Computed values

When Na$_{2}$Li$_{2}$OsO$_{6}$ [No. 162] is calculated with r2SCAN, the atomic volume is 10.6 Å³/atom.
When Ba$_{8}$RhPt$_{2}$ [No. 12] is calculated with r²SCAN+rVV10, the atomic volume is 46.5 Å³/atom.